Simulation summary

Crystal & System & Method & Remark & Breaking Ir-Cl bond distance at the TS [angstrom] & Imaginary frequency of the transition state (magnitude, rigid slab) [cm-1] & Bader charge on the adsorbate in the transition state (net) [e] & ΔE$_{ZPE}$‡ for the forward reaction [eV] \\
\hline
IrCl(CO)$_{3}$(a) → Ir(CO)$_{3}$(a) + Cl(a) on the Ir(111) surface with a preadsorbed silicon density of 7.8 atoms/nm² & supercell area of 1.03 nm² & rev-vdW-DF2 & the surface itself rearranges & 3.12 & 23 & -2.09 & -0.01 \\